Calculated properties

Crystal & Space group & Theory & Result & experiment \\
\hline
TiWO5 & P21/c & r2SCAN & net spin moment 0.00 μB per atom & - \\
monoclinic HB3O5 & P21, #4 & HSE06 & calculated VBM–CBM gap 9.73 eV & - \\
FeSb3O6 & Cc & r2SCAN+U+rVV10 & highest magnetic moment on any atom 3.67 μB; spontaneous magnetization 0.00 T; energy of the lowest non-ferromagnetic order relative to the ferromagnetic state -196 meV per magnetic atom & - \\
rhombohedral SrLaMnRhO6 & R3, #146 & r2SCAN+U & modulus of rigidity 57 GPa; elastic modulus (E) 154 GPa & - \\
monoclinic Cu2RuWO6 & C2/m, #12 & r2SCAN & net spin moment 0.00 μB per atom & - \\
orthorhombic Ba3Zn2O5 & Cmcm, #63 & r2SCAN & volume per atom 17.5 Å3/atom & - \\
SrY2SnTe2 & P-3m1 & r2SCAN & crystal density 5.44 g/cm³; energy relative to the most stable decomposition products 24 meV/atom; E_coh 4.48 eV atom⁻¹; total DOS at the Fermi energy 0.09 per eV per atom & - \\
cubic Fe2Al3Si & Fd-3m, #227 & r2SCAN & bulk modulus 135 GPa & - \\
monoclinic Mn4GaAl5 & C2/m, #12 & r2SCAN & bulk modulus 92 GPa & - \\
orthorhombic Sr2LaGaS5 & Pna21, #33 & r2SCAN & volume per atom 24.5 Å3/atom & - \\
CrNiSi2 & C2/m & r2SCAN & volume per atom 12.6 Å3/atom & - \\
monoclinic Mg7Zn2Fe21O39N & Cm, #8 & r2SCAN & net spin moment 0.93 μB per atom & - \\
orthorhombic TiRhAs & Pnma, #62 & HSE06 with spin-orbit coupling & HSE06+SOC band gap 0.00 eV; E_inv (HSE06, negative for inverted bands) -1.64 eV & - \\
YRuVO6 & C2 & r2SCAN & highest magnetic moment on any atom 1.14 μB; spontaneous magnetization 0.00 T; energy of the lowest non-ferromagnetic order relative to the ferromagnetic state -3 meV per magnetic atom & - \\
hexagonal LaNi & P63/mmc, #194 & r2SCAN & heat of formation -0.24 eV atom⁻¹ & LaNi (CrB type, Cmcm): formation enthalpy -49.6 kJ/mol \\
C3Sb5As & P-3 & r2SCAN+rVV10 & heat of formation 0.01 eV atom⁻¹ & - \\